Simulation summary

Task: estimate the LDA result for a (010) slab of caesium lead bromide (Pnma) (4.5 Å film).
Answer: conduction band minimum below the vacuum level 3.00 eV

Task: estimate the revPBE result for a (100) slab of SiGe (Iba2) (6.8 Å film, hydrogen-capped).
Answer: conduction band minimum below the vacuum level 3.60 eV

Task: estimate the HSE06 result for a sheet of GeSb2Te4 (R3m) (1 layer) (remark: doubtful).
Answer: ionization energy 4.83 eV

Task: estimate the PET-OMat-S (machine-learned potential) result for a (100) slab of PtK2H4 (I4/mmm) (5.7 Å film).
Answer: surface energy σ 0.19 J/m²